DFT results

Zr2MnZn3 (space group R-3m)
functional: DFT (PBEsol)
elastic constant C33: 219.7 GPa
elastic constant C44: 83.95 GPa
largest spin moment on one atom: 2.611 μB
Poisson's ratio (Hill average): 0.248
longitudinal speed of sound in a polycrystal: 5.285 km/s
transverse speed of sound in a polycrystal: 3.059 km/s

Sc$_{2}$SbAsSe$_{6}$ (space group Pm)
functional: DFT-LDA
electron effective mass: 0.71 m_e

MnSnNi$_{10}$ (space group C2/m)
functional: DFT-LDA
magnetic moment: 0.57 μB/atom

Pb$_{2}$MgSSe$_{2}$ (space group Imm2)
functional: HISS
calculated smallest direct gap: 1.870 eV
hole mass (harmonic mean over directions): 0.219 m_e

InGa2PSb2 (space group Cm)
functional: HSE06 hybrid DFT
volume: 27.9 Å³/atom

RuPt$_{3}$Ni$_{2}$ (space group P3m1)
functional: HSE06 hybrid DFT
calculated band gap: 0.00 eV

NbRhIr2 (space group P4/mmm), on the lattice of NbRhCo2
functional: r2SCAN meta-GGA
lowest optical phonon at the zone centre (negative if imaginary): 189.3 cm⁻¹
resistivity from phonons at 300 K (in the basal plane): 3.935 μΩ cm
resistivity from phonons at 300 K (along c): 4.258 μΩ cm
electron-phonon coupling constant λ: 0.174
electrons' mean free path at 300 K: 28.96 nm

Ga3P2As (space group I-4m2), -2% biaxial strain in the (001) plane
functional: GFN1-xTB (tight binding)
energy relative to the unstrained cell: 5.990 meV/atom
mean in-plane stress, positive in tension: -2.145 GPa

Nb4ZnGaC2 (space group P-6m2)
functional: r2SCAN meta-GGA
calculated band gap: 0.00 eV

CsRbH4N2 (space group Pm), on the lattice of CsKH4N2
functional: HSE06 hybrid DFT
calculated band gap: 3.37 eV

MgB2O4 (space group Cccm)
functional: DFT (PBEsol)
remark: without LO-TO splitting
highest zone-center phonon: 1250 cm-1

CaFe$_{2}$Si$_{2}$N (space group I4/mmm)
functional: r2SCAN meta-GGA
magnetic moment: 0.55 μB/atom

Pb$_{7}$Ge$_{4}$Si (space group P3m1)
functional: HSE06 hybrid DFT
density of states within about 0.4 eV of the Fermi level: 0.272 states/eV per atom

Y$_{2}$NiCu (space group Amm2)
functional: r2SCAN meta-GGA
density of states within about 0.2 eV of the Fermi level: 0.647 states/eV per atom
mean Fermi velocity: 4.196 10⁵ m/s
Drude plasma energy (mean over directions): 3.950 eV
resistivity times mean free path, ρλ (mean over directions): 15.45 10⁻¹⁶ Ω m²

Ca$_{2}$CoPtN (space group P4/mmm)
functional: HSE06 hybrid DFT
lowest optical phonon at the zone centre (negative if imaginary): 47.44 cm⁻¹

RbNaHgF$_{6}$ (space group P312)
functional: r2SCAN meta-GGA
remark: doubtful: two programs disagree under PBEsol
lattice constant c: 5.912 Å

H$_{2}$InBr$_{5}$ (space group P1)
functional: rVV10
calculated band gap: 2.21 eV

TaWV$_{2}$S$_{8}$ (space group Pmm2)
functional: TM
remark: doubtful: it includes the strain energy of another functional's geometry
formation energy: -1.00 eV/atom

Cr$_{8}$Al$_{3}$B (space group P422), at the lattice parameters of W$_{8}$Al$_{3}$B
functional: DFT (PBEsol)
density of states within about 0.4 eV of the Fermi level: 0.900 states/eV per atom

zinc-blende magnesium selenide
functional: r2SCAN meta-GGA
lattice constant a: 5.939 Å
density: 3.275 g/cm³
mean distance to the nearest neighbour: 2.572 Å
mean distance from Mg to its 4 nearest neighbours: 2.572 Å
experiment: MgSe (cubic): density 4.2 g/cm³

ordered Mg$_{0.75}$Hg$_{0.25}$Te (space group P-43m)
functional: SG4
highest zone-centre vibration of the computed cell: 264.9 cm⁻¹
energy of mixing from HgTe and MgTe in the F-43m structure: 9.270 meV/atom

La$_{6}$As$_{2}$PSb$_{3}$ (space group C2/m)
functional: DFT (PBEsol)
density of states within about 0.4 eV of the Fermi level: 0.231 states/eV per atom

ZnIn$_{2}$SnP$_{4}$ (space group I-42m)
functional: r2SCAN meta-GGA
calculated smallest direct gap: 1.076 eV

kesterite-type Cu$_{2}$NiGeS$_{4}$
functional: PET-OMat-S (machine-learned potential)
remark: without LO-TO splitting
highest zone-center phonon: 332 cm-1